CoCr<sub>2</sub>O<sub>4</sub> spinel was studied in r2SCAN+U, with HSE06's ε∞, where its highest optical phonon frequency for q → 0 including the nonanalytic term equals 712 cm⁻¹.